Calculated properties

- Sr3FeSn2O9 [P-3m1]: LDA+U density of states N(E) averaged over approximately E_F ± 0.4 eV 0.201 states/eV per atom, DOS spin polarization near E_F 43.92 %, highest spin moment of any atom 3.746 μB
- WTaS₃Se, neutral tungsten vacancy defect (Vac_W) in a sheet, 36 atoms per supercell: DFT-PBEsol density of states N(E) averaged over approximately E_F ± 0.4 eV 0.471 states/eV per atom
- LiMn2Rh3 [P4/mmm]: optB88-vdW density of states N(E) averaged over approximately E_F ± 0.4 eV 0.907 states/eV per atom, DOS spin polarization near E_F 55.75 %, highest spin moment of any atom 3.187 μB
- tetragonal Ga₂PdPtCa [I-4m2, No. 119], germanium dopant on a gallium site (Ge_Ga), site fraction 1/10: HISS density of states N(E) averaged over approximately E_F ± 0.4 eV 0.376 states/eV per atom
- cubic SnAuSb [F-43m, No. 216], neutral interstitial gold (Auᵢ), 24 atoms per supercell: DFT-HSE06 density of states N(E) averaged over approximately E_F ± 0.4 eV 0.310 states/eV per atom
- tetragonal Au₆MgGe [P4/mmm, No. 123]: DFT (LDA) density of states N(E) averaged over approximately E_F ± 0.4 eV 0.366 states/eV per atom
- rhombohedral Al₄NiPtCo₂ [R-3m, No. 166], neutral aluminum antisite on the platinum site (Al_Pt), 32 atoms per supercell: DFT-r2SCAN density of states N(E) averaged over approximately E_F ± 0.4 eV 0.257 states/eV per atom, DOS spin polarization near E_F 8.26 %, highest spin moment of any atom 1.240 μB
- cubic InPd₃ [Pm-3m, No. 221]: HSE12s density of states N(E) averaged over approximately E_F ± 0.4 eV 0.466 states/eV per atom
- A15 Cr₃Si: AM05 density of states N(E) averaged over approximately E_F ± 0.4 eV 0.696 states/eV per atom
- Sr5Pb3F [Fmmm], Sb substituting for Pb (9-fold site), 1 in 12: optB88-vdW density of states N(E) averaged over approximately E_F ± 0.4 eV 0.533 states/eV per atom
- CoNiPtSi3 [Pm]: WC density of states N(E) averaged over approximately E_F ± 0.4 eV 0.267 states/eV per atom
- tetragonal Cu₂PtFe [P4mm, No. 99], neutral platinum vacancy defect (Vac_Pt), 32 atoms per supercell: DFT-PBEsol density of states N(E) averaged over approximately E_F ± 0.4 eV 0.693 states/eV per atom, DOS spin polarization near E_F -38.58 %, net magnetic moment of the simulation cell (spin only) 23.55 μB, highest spin moment of any atom 2.751 μB